Task: estimate the ωB97M-V//ωB97X-D3(BJ) result for the gas-phase dissociative electron attachment e⁻ + PMe2(NEtMe) → PMe(NEtMe) + CH3⁻ (remark: not checked against measurements).
Answer: thermodynamic threshold (T = 0 K) 2.94 eV

Task: estimate the PBEsol on HSE06 geometries result for a niobium-on-hafnium substitution next to nitrogen in an interstitial position (Nb_Hf–N_i) in monoclinic hafnium oxide (space group P2_1/c) (charge +1, spin 1/2, about C1 symmetry, nucleus: O with 1 N at 1.33 Å, 1 Nb at 2.03 Å and 2 Hf at 2.52 to 2.75 Å, part of the defect, 1.33 Å from the atom with the most spin) (remark: this charge is never the stable one).
Answer: isotropic part of the ¹⁷O hyperfine tensor -14.1 MHz, anisotropic ¹⁷O hyperfine coupling constant b (A∥ = a + 2b) -57.4 MHz, eQV_zz/h at the ¹⁷O nucleus -7.84 MHz and spin density integrated over the atom's Voronoi cell 0.324 electrons